chromium gallium carbide MAX phase, Sc-for-Cr substitution, substituted fraction x = 1/16 | TM (remark: doubtful: it includes the strain energy of another functional's geometry) | ΔE_sub: -0.41 eV
TiTa2Mo6 intermetallic [P-31m, no. 162], Ag-for-Mo substitution, substituted fraction x = 1/18 | DFT (PBEsol) | ΔE_sub: 2.13 eV
cubic sodium tetraselenophosphate, S-for-Se substitution, substituted fraction x = 1/16 | r2SCAN meta-GGA | ΔE_sub: -0.32 eV
NiZrP2 [P4/nmm], S substituting for P (8-fold site), 1 in 16 | DFT-LDA (remark: doubtful: it includes the strain energy of another functional's geometry) | ΔE_sub: -0.30 eV
palladium boride (Pd2B) [Pnnm, no. 58], Cd-for-Pd substitution, substituted fraction x = 1/16 | HSE06 hybrid DFT | ΔE_sub: 1.45 eV
A15 Ta3Sn, Zn-for-Ta substitution, substituted fraction x = 1/24 | HSE06 hybrid DFT | ΔE_sub: 0.59 eV
D019 trititanium aluminide, W-for-Al substitution, substituted fraction x = 1/6 | HSE06 hybrid DFT (remark: doubtful: it includes the strain energy of another functional's geometry) | ΔE_sub: 2.18 eV
Sc4 Si1 Te3 [P2/c, no. 13], S-for-Te substitution (site 1 of 3), substituted fraction x = 1/12 | DFT (PBEsol) | ΔE_sub: -1.32 eV
Sr2Pt3Sn [R-3m], La substituting for Sr, 1 in 8 | DFT-LDA (remark: doubtful: it includes the strain energy of another functional's geometry) | ΔE_sub: -0.43 eV
Cd4 Hg2 Se3 Te3 [P3m1, no. 156], Sb-for-Hg substitution (next to 1 Se and 3 Te), substituted fraction x = 1/6 | PET-OMat-S (machine-learned potential) | ΔE_sub: 0.94 eV
orthorhombic palladium diselenide, Hf-for-Pd substitution, substituted fraction x = 1/8 | DFT (PBEsol) (remark: doubtful: it includes the strain energy of another functional's geometry) | ΔE_sub: -1.48 eV
potassium gallium antimonide (KGaSb4) [Pnma, no. 62], Al-for-Ga substitution, substituted fraction x = 1/8 | SevenNet-l3i5 (machine-learned potential) | ΔE_sub: 0.01 eV
tantalum tungsten molybdenum selenide (TaWMo2Se8) [Imm2, no. 44], Sc-for-Mo substitution, substituted fraction x = 1/4 | rev-vdW-DF2 (remark: doubtful: it includes the strain energy of another functional's geometry) | ΔE_sub: -0.42 eV
Ga8PAs7 [R3], Ge substituting for Ga (site 2 of 4), 1 in 16 | MACE-MPA-0 (machine-learned potential) | ΔE_sub: 0.40 eV
Sc4SbTe3 [C2/m], Se substituting for Te (site 1 of 2), 1 in 18 | PET-OMat-S (machine-learned potential) | ΔE_sub: -0.67 eV
indium gallium aluminum oxide (InGaAl2O6) [R3m, no. 160], Mg-for-Ga substitution, substituted fraction x = 1/4 | PET-OMat-S+D3(BJ) (machine-learned potential) | ΔE_sub: -0.36 eV
Sc4Ir2In intermetallic [R-3m, no. 166], Pd-for-Ir substitution, substituted fraction x = 1/8 | PET-MAD-S 1.6 (machine-learned potential) | ΔE_sub: 0.30 eV
Ag2 Cu1 P1 Te4 [I-4, no. 82], Cd-for-Ag substitution (site 2 of 2), substituted fraction x = 1/8 | r²SCAN+D3(BJ) | ΔE_sub: -0.33 eV
barium lanthanum fluoride (BaLaF5) [C2/c, no. 15], K-for-Ba substitution, substituted fraction x = 1/6 | r²SCAN+D3(BJ) (remark: doubtful: it includes the strain energy of another functional's geometry) | ΔE_sub: 7.37 eV
Hf5RuZn4 [P4/mmm], Nb substituting for Hf (site 1 of 3), 1 in 20 | r2SCAN meta-GGA (remark: doubtful) | ΔE_sub: 0.53 eV
Cd3 Mg3 S2 Se4 [P3m1, no. 156], Hg-for-Cd substitution (next to 3 S and 1 Se), substituted fraction x = 1/12 | PET-OMat-S (machine-learned potential) | ΔE_sub: 1.01 eV
lanthanum copper oxide (LaCuO2) [P6_3/mmc, no. 194], Lu-for-La substitution, substituted fraction x = 1/8 | DFT (PBEsol) | ΔE_sub: 0.19 eV
TiTa2NbCo8 [Cm], Zr substituting for Ta (next to 12 Co, 3 Ta and 1 Ti), 1 in 6 | r2SCAN meta-GGA | ΔE_sub: -0.18 eV
Ir3Cu4Al3 intermetallic [P-1, no. 2], Ag-for-Cu substitution (next to 4 Al, 4 Cu and 3 Ir), substituted fraction x = 1/12 | r2SCAN meta-GGA | ΔE_sub: 0.47 eV
platinous sulfide [P4_2/m, no. 84], Hf-for-Pt substitution (site 1 of 3), substituted fraction x = 1/16 | MS1 (remark: doubtful: it includes the strain energy of another functional's geometry) | ΔE_sub: -1.47 eV
Ca2AgIn intermetallic [Fm-3m, no. 225], Hg-for-Ag substitution, substituted fraction x = 1/8 | mBEEF (remark: doubtful: it includes the strain energy of another functional's geometry) | ΔE_sub: -0.64 eV
AlB2-type scandium diboride, Zn-for-Sc substitution, substituted fraction x = 1/8 | DFT (PBEsol) | ΔE_sub: 3.58 eV
germanium disulphide [P4_2/nmc, no. 137], Si-for-Ge substitution, substituted fraction x = 1/8 | HSE06+D3(BJ) | ΔE_sub: -0.95 eV
SrScPt2In intermetallic [I-4m2, no. 119], Zr-for-Sc substitution, substituted fraction x = 1/5 | TM (remark: doubtful: it includes the strain energy of another functional's geometry) | ΔE_sub: 0.43 eV
magnesium cadmium zinc sulfide (MgCdZn6S8) [P-42m, no. 111], Hg-for-Zn substitution (site 1 of 3), substituted fraction x = 1/12 | MACE-MPA-0+D3(BJ) (machine-learned potential) | ΔE_sub: 1.38 eV
Ge4 Si1 Sn1 [Pm, no. 6], Sb-for-Sn substitution (next to 3 Ge and 1 Si), substituted fraction x = 1/4 | rev-vdW-DF2 (remark: doubtful: it includes the strain energy of another functional's geometry) | ΔE_sub: 0.42 eV
Co8N [Fm-3m], O substituting for N, 1 in 4 | r²SCAN+rVV10 (remark: doubtful: it includes the strain energy of another functional's geometry) | ΔE_sub: -1.18 eV